Calculated properties

With Stillinger-Weber (force field), we obtain for Zn₅HgS₃Te₃ (P3m1) a bulk modulus B of 85 GPa.
Calculations on Mo₃WSi₈ (Immm) ((010) in-plane biaxial strain of +0.5%) with CHGNet 0.3.0 (machine-learned potential) yield a volume per atom of 13.7 Å³ per atom.
Calculations on Cu₂NiSn (F4̄3m) with PBE yield a density of states within about 0.2 eV of the Fermi energy of 0.387 states/eV per atom, a mean Fermi velocity ⟨v_F⟩ of 8.467 10⁵ m/s, a Voigt–Reuss–Hill shear modulus of 25.63 GPa, an E_Hill of 72.29 GPa, an elastic stiffness c11 of 138.1 GPa and an elastic stiffness c12 of 132.8 GPa.
Calculations on ZrSiC₂ (R3m) ((0001) in-plane biaxial strain of +3%) with PET-OMat-S (machine-learned potential) yield a volume per atom of 14.1 Å³ per atom.
Calculations on ScGaAl₄N₆ (Cm) with PBEsol yield a m_e* of 0.29 m_0.
With LDA, we obtain for HfSi₅N₈ (R3̄m) (at the lattice parameters of GeSi₅N₈) a computed direct band gap of 1.626 eV.
Calculations on BaSrZr₂O₆ (P4/mmm) with PBEsol yield a volume per atom of 14.4 Å³ per atom.
With PET-OMAD-S (machine-learned potential), we obtain for InGa₂NAs₂ (P3m1) (remark: without LO-TO splitting) a highest Γ-point phonon frequency of 512 cm-1.
Calculations on Ga2GeSiO7 (Cm) with PBEsol0 yield a computed direct band gap of 4.973 eV.
Calculations on Al4Te2SeS (P3m1) with PBE+D3(BJ) yield a cell length a of 3.860 Å, a c-axis lattice parameter of 16.46 Å, a ρ of 3.707 g/cm³, an average nearest-neighbor distance ⟨d_NN⟩ of 2.517 Å, a shortest bond length from Se to its first coordination sphere of 2.490 Å and a distance from Se to its farthest first-shell neighbor of 2.490 Å.
Calculations on a sheet of MoSe2 (+1.2% uniaxial strain in its plane, at right angles to a shortest lattice vector) with PBEsol yield an electron affinity (EA) of 3.85 eV.
Calculations on In₈SeSTe₆ (Cmm2) with PBE (remark: doubtful: the gap is so narrow that the bands may be crossed or inverted) yield a computed E_gap of 0.03 eV.